| Crystal | System | Method | Shortest Ag-Al distance from the solute [Å] | Shortest Ag-Ir distance from the solute [Å] | net Bader charge of the Ag solute [e] | Voronoi volume of the Ag solute [Å3] |
|---|---|---|---|---|---|---|
| Ag_Ir at the Σ3 (112)[1$\bar{1}$0] STGB in CsCl-type IrAl | most favorable segregation site, 1 solute per 0.88 nm² | r2SCAN | 2.58 | 2.74 | -0.83 | 14.5 |